According to ωB97M-V//ωB97X-D3(BJ), loss of CO from gas-phase Co(SiH$_{3}$)(CO)$_{4}$⁺ to form Co(SiH$_{3}$)(CO)$_{3}$⁺ (remark: not checked against measurements; far from the other functionals; the double hybrid and the other functionals disagree) has an energy of dissociation at 0 K of 0.89 eV.
According to DFT-PBEsol, randomly distributed N interstitials in Al (Fm$\bar{3}$m) (N$_{defects}$/N$_{sites}$ = 12.0/100) has an rms displacement u$_{rms}$ of atoms from their lattice sites of 0.11 angstrom, a largest principal strain against the perfect crystal at equal volume (in any cell, uncertain by up to 2 points) of 0.5 % and an average interstitial–Al coordination number of 4.
According to ωB97X-D3(BJ), gaseous GaMe2(NMe3)⁺ (singlet, cation of: dimethyl(trimethylamine)gallium) has a Ga Hirshfeld charge of 0.62 e, a Hirshfeld charge on each CH3 ligand of -0.05 e and a Hirshfeld charge on the trimethylamine ligand of 0.49 e.
According to PBEsol ΔSCF on HSE06 geometries, a Hf atom (bonded to 6 O at 2.10 to 2.52 Å and 1 Hf at 3.81 Å; 1.9 Å from the defect's centre; 1.4 Å into the monoclinic HfO2 from the interface) at an O vacancy (charge -1; spin moment 1 μB; 1.5 Å into the monoclinic HfO2 from the interface) in a stack of m-HfO$_{2}$(001) on a-SiO$_{2}$ (remark: atoms' shifts narrowly missed their lab check; one small model of the interface; the mean of any spin-split line; the frozen core made Hf's shifts 21% too large in test molecules) has a Hf 4f CLS vs. the average BE in the defect-free m-HfO$_{2}$ interior of -0.99 eV.
At the DFT-r2SCAN level, an O atom (bonded to 1 Ga and 3 Zn; 2.85 Å from the defect) at an O vacancy (charge +2; the missing O was bonded to 1 In and 3 Zn; nearest metals Zn at 2.0 Å, Zn at 2.3 Å, In at 2.4 Å, Zn at 2.6 Å and Zn at 3.3 Å) in amorphous multicomponent oxide with In, Ga and Zn cations in a mole ratio of 1:1:4 (remark: not checked against measurements; a learned potential made the glass; without the cell's charged background, about 0.2 eV higher per unit of positive charge; with the core hole its sign may differ) shows an O 1s XPS binding energy shift (initial-state approximation) referenced to the mean of all O sites in the defect-free film of -0.10 eV and an initial-state contribution to the O 1s binding energy shift, referenced to the same atom with no defect present of 0.28 eV.
At the DFT-r2SCAN level, the Σ5 (310)[001] symmetric tilt grain boundary in bcc Mo (remark: this method missed its lab check) shows a grain-boundary energy γ$_{GB}$ of 1.835 J m-2 and an area-normalised excess volume of 0.24 angstrom.
According to r2SCAN+rVV10, the band of the O-H stretch of hydrogen-bonded OH bonded to Si (the 2nd highest in wavenumber of 3 such; one mode per cell) at the reacting site before the step O-H* + HfCl4 → O-HfCl3* + HCl on a-SiO$_{2}$ with 4.1 surface OH sites per nm² (slab model with a cell area of 1.5 nm²) (remark: such values missed their lab check in r2SCAN+rVV10; one small patch, and a learned potential made the glass; rough for a hydrogen-bonded group) has a Morse-corrected vibrational frequency of 3393 cm⁻¹.
According to binary-encounter-Bethe (BEB) theory on Hartree-Fock orbitals with an ωB97M-V threshold, gaseous SiOF2 (name: difluorooxosilicon) (remark: not checked against measurements) has an electron-impact total ionization cross section (TICS) at 15 eV of 0.353 Å², an electron-impact total ionization cross section (TICS) at 20 eV of 1.07 Å², an electron-impact total ionization cross section (TICS) at 30 eV of 2.75 Å², an electron-impact total ionization cross section (TICS) at 50 eV of 4.59 Å², an electron-impact total ionization cross section (TICS) at 70 eV of 5.33 Å² and an electron-impact total ionization cross section (TICS) at 100 eV of 5.62 Å².
At the r2SCAN+rVV10 level, a KNbO$_{3}$(001) thin-film capacitor (polar tetragonal P4mm phase) with TiN(001) electrodes at zero bias (short circuit) (17 cation planes thick, ending in KO, rock-salt TiN strained to fit the film, abrupt single-domain model, polarity named as it started, planes counted from the interface that the polarization points away from) (remark: not checked against measurements; the electrode is strained by up to 6.0%; the film lost most of its polarization as it relaxed) shows a DOS at the Fermi level in cation layer 1 of 0.015 per eV per cation, a DOS at the Fermi level in cation layer 2 of 0.52 per eV per cation, a DOS at the Fermi level in cation layer 3 of 0.0055 per eV per cation, a DOS at the Fermi level in cation layer 4 of 0.38 per eV per cation, a DOS at the Fermi level in cation layer 5 of 0.0055 per eV per cation and a DOS at the Fermi level in cation layer 6 of 0.47 per eV per cation.
At the RPBE ΔSCF on r2SCAN+rVV10 geometries level, an F atom (bonded to Ta; F-Ta 1.88 Å) of intact adsorbed TaF5 on clean RuAl(110) slab (adsorbed at an areal density of 1.00/nm²) (remark: its lab check passed, but had no case like this; a charge-transfer final state, so the main line may lie higher) shows a F 1s core-electron binding energy (CEBE) from E$_{F}$ on a scale anchored to one measured line of 684.04 eV.
According to LAK on r2SCAN geometries, an O atom (bonded to 2 In, 1 Ga and 1 Zn at 1.87 to 2.35 Å) in amorphous InGaZnO4 (defect-free, quenched sample 7) (remark: such values missed their lab check; a learned potential made the glass) has a ¹⁷O NMR quadrupolar coupling parameter C_Q of -2.22 MHz.
According to scalar-relativistic r2SCAN, a two-atom system of uncharged Ar and I in free space (unrestricted formalism, lowest electronic state obtained) has a number of spin-up minus spin-down electrons with the atoms 0.3 Å apart of 3, a number of spin-up minus spin-down electrons with the atoms 0.35 Å apart of 3, a number of spin-up minus spin-down electrons with the atoms 0.4 Å apart of 1, a number of spin-up minus spin-down electrons with the atoms 0.45 Å apart of 1, a number of spin-up minus spin-down electrons with the atoms 0.5 Å apart of 3 and a number of spin-up minus spin-down electrons with the atoms 0.6 Å apart of 3.
At the DFT-HSE06 level, interstitial C near the interface of SiO2 on 4H-SiC(11-20) (0.9 Å into the 4H-SiC from interface 1, bonded to 1 C + 2 Si at charge +2, bonded to 1 C + 3 Si at charge -2) (remark: one site in one model; a lower state of another sort isn't counted; the defect moves or rebonds away from this site; this method missed its lab check; includes rebonding) shows an E$_{vert}$(+1 → 0) − E$_{V}$ in 4H-SiC of 1.65 eV, a reorganization energy in the final charge state, q = +1 → 0 of 0.89 eV, an E$_{vert}$(0 → +1) − E$_{V}$ in 4H-SiC of 0.15 eV, a reorganization energy in the final charge state, q = 0 → +1 of 0.62 eV and a 1D configuration coordinate offset ΔQ, charge states +1/0 of 9.0 amu^½ Å.
At the TASK on r2SCAN geometries level, Si (Fd-3m) with Sb on 3.12% of the Si sites (1.5×10²¹ cm⁻³) (periodic array of neutral dopants, at the undoped r2SCAN lattice, no spin-orbit coupling) (remark: not checked against measurements) shows an electron–dopant coupling strength (RMS matrix element × cell volume, Δk = 1.15 Å⁻¹, 0.13 eV from the CB edge) of 43 eV Å³.
According to r2SCAN+rVV10, polar orthorhombic (Pca21) ZrO$_{2}$ with Gd on 12.5% of the cation sites and compensating vacancies on 3.12% of the O sites (fully relaxed Zr$_{28}$Gd$_{4}$O$_{62}$ supercell, one special quasi-random structure) (remark: a more distorted form of the stress-free polar phase is lower) has a mean Bader charge on Gd atoms of 2.21 e, a mean Bader charge on Zr atoms of 2.68 e and a mean Bader charge on O atoms of -1.35 e.
At the a collision-limit estimate on PBE0-D3(BJ) level, the gas-phase reaction [Li(OEt)]2 → 2 Li(OEt) (remark: not checked against measurements) shows an upper limit of log10 k∞ (k∞ in s⁻¹) at 200 °C of -8.0, an upper limit of log10 k∞ (k∞ in s⁻¹) at 300 °C of -3.3 and an upper limit of log10 k∞ (k∞ in s⁻¹) at 400 °C of 0.0.